Computed values

compound & space group & case & method & remark & result \\
\hline
ordered Hf$_{0.5}$Zr$_{0.5}$S$_2$ & C2/m & 2D sheet, 1 layer & PET-OMat-S+D3(BJ) (machine-learned potential) & - & cleavage energy E$_{cl}$ 0.41 J/m^2 \\
ordered ZrSSe$_{0.5}$Te$_{0.5}$ & - & 2D sheet & DFT (PBE) & - & E$_{vac}$ − E$_{CBM}$ 4.96 eV \\
(11$\bar{2}$0)-oriented TiMoC surface & P3m1 & 7.5 Å film & DFT (PBE) & - & E$_{vac}$ − E$_F$ 3.53 eV \\
Ba$_3$AlAs$_3$ & Cmce & Cs$_{\mathrm{Ba}}$ center (7-fold site), 1 in 12 & DFT (PBE) & doubtful: it includes the strain energy of another functional's geometry & substitution energy E$_{sub}$ 2.01 eV \\
CoPtNi & P3m1 & Al$_{\mathrm{Pt}}$ center, 1 in 9 & r2SCAN meta-GGA & doubtful: it includes the strain energy of another functional's geometry & substitution energy E$_{sub}$ -1.48 eV \\
(11$\bar{2}$0)-oriented InAlNSb surface & P3m1 & 7.7 Å film & r2SCAN meta-GGA & - & surface energy per unit area 0.17 J/m^2 \\
Sr$_2$ZnN$_2$ & I4/mmm & - & HSE06@PBE & - & calculated VBM–CBM gap 1.75 eV \\
(11$\bar{2}$0)-oriented wurtzite aluminium nitride surface & - & 9.4 Å film & r2SCAN+D4 & - & surface energy per unit area 2.73 J/m^2 \\
AlBNSb & P3m1 & - & PET-OMat-S (machine-learned potential) & - & volume 14.8 Å³/atom \\
PtNiGeSi & Pmn2$_1$ & - & PET-OMat-S (machine-learned potential) & - & volume 14.6 Å³/atom \\
(100)-oriented zirconium(IV) oxide surface & Pca2$_1$ & 10.5 Å film & DFT (PBEsol) & - & valence band maximum below the vacuum level 7.34 eV \\
Pt$_6$GaBi & P4/mmm & Hg$_{\mathrm{Ga}}$ center, 1 in 4 & MACE-MPA-0 (machine-learned potential) & - & substitution energy E$_{sub}$ 1.85 eV \\